{"formula": "low-density a-InGaZnO₄ (ρ = 5.53 g/cm³)", "case": "Ga atom (neighbours O at 1.77, 1.77 and 1.80 Å; nearest metal In at 3.17 Å; 2.23 Å from the defect) at an O vacancy (charge +2; the missing O was bonded to 2 In, 1 Ga and 1 Zn; nearest metals Ga at 2.2 Å, In at 2.3 Å, In at 2.6 Å, Zn at 3.7 Å and Zn at 3.7 Å)", "xc": "HSE06 on r2SCAN geometries", "remark": "such values missed their lab check; a learned potential made the glass; includes a lasting rearrangement of the glass", "C_Q(⁷¹Ga) [MHz]": 66.7, "quadrupolar asymmetry parameter ηQ": 0.10}